* rhombohedral Os$_{3}$Se$_{8}$ (R$\bar{3}$): DFT-r2SCAN cell volume per atom 19.9 A^3/atom